First-principles data

compound	symmetry	case	functional	calculated electronic band gap [eV]
orthorhombic ordered CuIn0.5Al0.5O2	Imm2	ε_biax = -3% in the (100) plane	PBEsol	1.30
rhombohedral NbLiS3	R3c	-	vdW-DF-cx	0.83